First-principles data

harmonic transition-state theory on rev-vdW-DF2 predicts that the decomposition AlH(CH3)I* → AlHI* + CH3* on CuAl(001) in its η2 phase (Al/Cu-terminated, axes b < c < a) (remark: this method missed its lab check on barriers) has a log10 of the rate constant of the forward reaction in s⁻¹ at 200 °C of 4.1, a log10 of the rate constant of the forward reaction in s⁻¹ at 300 °C of 5.5, a log10 of the rate constant of the forward reaction in s⁻¹ at 400 °C of 6.6, a log10 of the reverse rate constant in s⁻¹ at 300 °C, per site at unit coverages of 6.5 and a log₁₀ of the surface reaction probability per collision from the gas phase at 300 °C of 0.0.
harmonic transition-state theory on optB88-vdW//rev-vdW-DF2 predicts that the reaction Sc(Me-amd)(Cp)* → Sc(Me-amd)* + (Cp)* on Sc/Si-terminated ScSi(010) (axes c < a < b) (Me-amd: N,N'-dimethylacetamidinate) (remark: the same calculation in rev-vdW-DF2 missed its lab check on barriers) has a log10 of the rate constant of the forward reaction in s⁻¹ at 200 °C of -3.9, a log10 of the rate constant of the forward reaction in s⁻¹ at 300 °C of -0.9, a log10 of the rate constant of the forward reaction in s⁻¹ at 400 °C of 1.2 and a log10 of the reverse rate constant in s⁻¹ at 300 °C, per site at unit coverages of 9.2.
harmonic transition-state theory on optB88-vdW//rev-vdW-DF2 predicts that AlH2(CH3)(a) → AlH(CH3)(a) + H(a) on the Al-terminated (10-11) face of Ni2Al3 (remark: the same calculation in rev-vdW-DF2 missed its lab check on barriers) has a log10 of the rate constant of the forward reaction in s⁻¹ at 200 °C of 10.3, a log10 of the rate constant of the forward reaction in s⁻¹ at 300 °C of 10.8, a log10 of the rate constant of the forward reaction in s⁻¹ at 400 °C of 11.2, a log10 of the reverse rate constant in s⁻¹ at 300 °C, per site at unit coverages of 9.7 and a log₁₀ of the surface reaction probability per collision from the gas phase at 300 °C of 0.0.
harmonic transition-state theory on r²SCAN+rVV10//rev-vdW-DF2 gives the reaction SiH(CH3)3* → SiH(CH3)2* + CH3* on Ru(0001) precovered with 5.9 Cl per nm² (1.02 nm² cell) (remark: the same calculation in rev-vdW-DF2 missed its lab check on clean surfaces' barriers; the barrier may be too high, as the path starts above the reactants' lowest state; only an estimate, as no saddle converged; may be too fast, as any rise to the separated fragments isn't counted) a log10 of the rate constant of the forward reaction in s⁻¹ at 200 °C of 4.8, a log10 of the rate constant of the forward reaction in s⁻¹ at 300 °C of 5.8 and a log10 of the rate constant of the forward reaction in s⁻¹ at 400 °C of 6.6.
harmonic transition-state theory on r²SCAN+rVV10//rev-vdW-DF2 predicts that the reaction Hf(N(CH3)2)4(NH2)* + H* → Hf(N(CH3)2)3(NH2)* + HN(CH3)2* on Hf/N-terminated HfN(100) (remark: the same calculation in rev-vdW-DF2 missed its lab check on barriers; a much lower path may exist) has a log10(k_f/s⁻¹) at 200 °C, per site at unit coverages of -10.9, a log10(k_f/s⁻¹) at 300 °C, per site at unit coverages of -6.7, a log10(k_f/s⁻¹) at 400 °C, per site at unit coverages of -3.7 and a log10 of the reverse rate constant in s⁻¹ at 300 °C, per site at unit coverages of -3.6.
harmonic transition-state theory on optB88-vdW//rev-vdW-DF2 gives the reaction Ir(hfac)(CO)2* → Ir(hfac)(CO)* + CO* on Ir(111) precovered with 11.2 Al per nm² (1.61 nm² cell, hfac: hexafluoroacetylacetonate) (remark: the same calculation in rev-vdW-DF2 missed its lab check on clean surfaces' barriers; the surface itself rearranges; it may split as it lands; the search may have missed a lower arrangement of the layer; may be too fast, as any rise to the separated fragments isn't counted) a log10 of the rate constant of the forward reaction in s⁻¹ at 200 °C of 3.5, a log10 of the rate constant of the forward reaction in s⁻¹ at 300 °C of 5.1 and a log10 of the rate constant of the forward reaction in s⁻¹ at 400 °C of 6.2.
harmonic transition-state theory on r²SCAN+rVV10//rev-vdW-DF2 gives the reaction Al(CH3)* → Al* + CH3* on Al-terminated γ-TiAl(110) precovered with 15.3 Al per nm² (surface cell area 1.37 nm²) (remark: the same calculation in rev-vdW-DF2 missed its lab check on clean surfaces' barriers; the slab's lower magnetic state isn't used) a log10 of the rate constant of the forward reaction in s⁻¹ at 200 °C of 5.4, a log10 of the rate constant of the forward reaction in s⁻¹ at 300 °C of 6.6, a log10 of the rate constant of the forward reaction in s⁻¹ at 400 °C of 7.5 and a log10 of the reverse rate constant in s⁻¹ at 300 °C, per site at unit coverages of 6.3.
harmonic transition-state theory on optB88-vdW//rev-vdW-DF2 predicts that the reaction MoH2Cp2* → MoHCp2* + H* on Mo(321) (remark: the same calculation in rev-vdW-DF2 missed its lab check on barriers; an adsorbate's ring lies on the surface, and has nearly left its metal; the barrier may be too low, as DFT didn't follow the whole path; it probably has a faster way to split) has a log10 of the rate constant of the forward reaction in s⁻¹ at 200 °C of 11.9, a log10 of the rate constant of the forward reaction in s⁻¹ at 300 °C of 12.1, a log10 of the rate constant of the forward reaction in s⁻¹ at 400 °C of 12.2 and a log10 of the reverse rate constant in s⁻¹ at 300 °C, per site at unit coverages of 2.8.